Si₂CGe [R3m, no. 160] by DFT (PBE) => a-axis lattice constant 3.558 Å, unit cell dimension c 17.77 Å